## first transition state in the aqueous oxidation of the Ge-Ge bond of GeH(OH)2-GeH3 (a cluster model of germanium) by H2SO5, 3 further explicit waters, etchant at 1 mol/L, its parts already together, multistep oxidation; at this point: Ge-O forms
B3LYP-D4/C-PCM results
Ge(central)–Ge(leaving) bond length: 2.439 angstrom
magnitude of the imaginary vibrational frequency: 39 cm-1
bond-forming Ge–O distance: 3.165 angstrom
forming bond–leaving group bond angle: 69 °

## the second transition state in the aqueous cleavage of the Ge-Ge bond of GeH(OH)2-GeH3 (a cluster model of germanium) by HF with H3O⁺, 3 further explicit waters, etchant at 1 mol/L, its parts already together, associative path; at this point: Ge-Ge breaks
B3LYP-D4/C-PCM results
Ge(central)–Ge(leaving) bond length: 3.499 angstrom
magnitude of the imaginary vibrational frequency: 70 cm-1

## first transition state in the aqueous oxidation of the Ge-Ge bond of Ge(OGeH3)2(GeH3)-GeH3 (a cluster model of germanium under its native oxide) by H2O2, 3 further explicit waters, etchant at 1 mol/L, multistep oxidation; at this point: Ge-O forms and 2 H transfers
B3LYP-D4/C-PCM results
Ge(central)–Ge(leaving) bond length: 2.461 angstrom
magnitude of the imaginary vibrational frequency: 774 cm-1
bond-forming Ge–O distance: 2.164 angstrom
forming bond–leaving group bond angle: 84 °

## first transition state in the aqueous oxidation of the Ge-Ge bond of Ge(OGeH3)3-GeH3 (a cluster model of germanium under its native oxide) by peracetic acid, 3 further explicit waters, etchant at 1 mol/L, multistep oxidation; at this point: Ge-O forms and 2 H transfers
B3LYP-D4/C-PCM results
remark: a structure keeps a stray imaginary mode; the vibrations don't confirm a saddle
Ge(central)–Ge(leaving) bond length: 2.426 angstrom
magnitude of the imaginary vibrational frequency: 23 cm-1
bond-forming Ge–O distance: 2.627 angstrom
forming bond–leaving group bond angle: 75 °